DFT results

crystal & space group & theory & volume [Å^3/atom] \\
\hline
BaAu$_{4}$Sb$_{2}$ & R$\bar{3}$m, No. 166 & r2SCAN+rVV10 & 24.1 \\